With r2SCAN, we obtain for the (001) In1 Li1 O6 Si2 surface in C2/c (5.1 Å film) an ionization energy of 6.2 eV.

With r2SCAN+rVV10, we obtain for the (11-20) F6 Ni1 Sr1 surface in R-3m (3.6 Å film) an ionization energy of 9.1 eV.

Calculations on the (010) surface of In2GaP2Sb in Imm2 (6.3 Å film) with vdW-DF-C09 yield an ionization energy of 4.5 eV.

With r2SCAN+D3(BJ)-ATM, we obtain for the (11-20) Li1 Lu1 Te2 surface in P-3m1 (6.3 Å film) an ionization energy of 5.3 eV.

With LDA, we obtain for the (010) surface of MgVO3 in Cmcm (5.1 Å film) an ionization energy of 4.3 eV.

Calculations on the (10-10) surface of Pb2CdTe3 in P-3m1 (11.6 Å film) with r2SCAN yield an ionization energy of 4.9 eV.

Calculations on the (110) surface of Rb2Te5 in C2/m (13.5 Å film) with optB88-vdW yield an ionization energy of 3.7 eV.

Calculations on the (11-20) Fe1 I1 Na1 O6 surface in P312 (7.5 Å film) with PBEsol yield an ionization energy of 6.9 eV.

Calculations on the (100) surface of CdHg2S3 in Imm2 (12.4 Å film) with HSE06 yield an ionization energy of 6.2 eV.

Calculations on the (10-11) surface of BaGa3 in P63/mmc (3.6 Å film) with r2SCAN yield an ionization energy of 3.9 eV.

With r2SCAN, we obtain for the (100) Cl5 Fr2 O1 Ta1 surface in I4mm (7.1 Å film) an ionization energy of 7.0 eV.

Calculations on the (100) Fr2 I4 Sn1 surface in I4/mmm (15.3 Å film) with MS0 yield an ionization energy of 4.7 eV.

Calculations on the (11-20) surface of Cs2LiIrBr6 in P-3m1 (14.9 Å film) with rSCAN yield an ionization energy of 5.5 eV.

Calculations on the (11-20) 2H-BaNiO3 surface (5.6 Å film) with PBEsol yield an ionization energy of 4.4 eV.

With HSE06, we obtain for the (010) Ca1 La2 O6 Zr1 surface in P21/c (12.0 Å film) an ionization energy of 6.2 eV.

Calculations on a two-dimensional crystal of Hf1 Se3 Te1 Ti1 in Pm (1 layer) with HISS (remark: doubtful) yield an ionization energy of 5.3 eV.

Calculations on the (001) Br4 Cl2 Re1 Tl2 surface in C2/m (11.8 Å film) with optB88-vdW (remark: not the ground state) yield an ionization energy of 5.6 eV.

Calculations on the (100) surface of MgGaNO in Pca21 (8.4 Å film) with HISS yield an ionization energy of 6.1 eV.

With rMS-RPBEl, we obtain for a two-dimensional crystal of Ga4 In2 Se3 Te3 in Cm (2 layers) (remark: doubtful) an ionization energy of 5.3 eV.

Calculations on the (110) surface of MgAgP in F-43m (4.3 Å film) with r2SCAN yield an ionization energy of 4.2 eV.

With vdW-DF3-opt2, we obtain for the (100) surface of avogadrite (KBF4) in Pnma (4.3 Å film) an ionization energy of 9.0 eV.

Calculations on the (010) F1 K1 Se2 Zr1 surface in P21/m (3.8 Å film) with r2SCAN+SOC yield an ionization energy of 6.1 eV.

With r2SCAN, we obtain for the (100) Fr1 H5 Rb4 surface in Immm (6.4 Å film) an ionization energy of 3.1 eV.

With HSE06+D3, we obtain for a two-dimensional crystal of I1 Te1 V1 in P21/m (1 layer) an ionization energy of 5.6 eV.

Calculations on the (11-20) Li2 N2 U1 surface in P-3m1 (3.4 Å film) with HSE06 yield an ionization energy of 2.4 eV.

Calculations on the (100) surface of Pb3Sn2SSe4 in I4/mmm (8.5 Å film) with optPBE-vdW yield an ionization energy of 4.7 eV.

Calculations on the (010) Br5 Na3 Rb2 surface in C2/m (6.7 Å film) with BEEF-vdW yield an ionization energy of 5.7 eV.

With PBEsol, we obtain for a (11-20)-oriented slab of K1 S2 Yb1 (about 8 Å thick, with Na for the outermost K) (remark: 4f levels left out) an ionization energy of 4.9 eV.

With HSE06+D3, we obtain for a two-dimensional crystal of I4 Mg1 V1 in P2/m (2 layers) an ionization energy of 6.3 eV.

Calculations on the (100) delta-TaNO surface (7.8 Å film) with PBEsol yield an ionization energy of 6.3 eV.

With HSE06, we obtain for the (010) Bi1 In3 S6 surface in P21/m (3.9 Å film) an ionization energy of 6.8 eV.

Calculations on a two-dimensional crystal of Br1 I3 Mg2 in Pm (1 layer) with r2SCAN+rVV10 yield an ionization energy of 6.7 eV.